r2SCAN+rVV10 predicts that the (10-11) tr3-CaSi2 surface has a specific surface energy of 1.16 J m⁻².
r2SCAN+rVV10 predicts that the (100) surface of Y4CoSc3W4O24 (P1) has a specific surface energy of 1.38 J m⁻².
r2SCAN+U gives the (120) orthorhombic CaMnO3 surface a specific surface energy of 1.54 J m⁻².
DFT-r2SCAN gives the (211) cubic Rb2Pd surface (Fm-3m) a specific surface energy of 0.23 J m⁻².